Computed values

At the DFT (PBEsol) level, Ta2Ti3NbW8Cr2 [Pm] shows a heat of formation of 0.0 eV per atom. At the WC level, the K4BeP2(11-20) surface [R-3m, #166] (8.3 Å film) (remark: doubtful: it includes the strain energy of another functional's geometry) shows a surface energy of 0.4 J/m².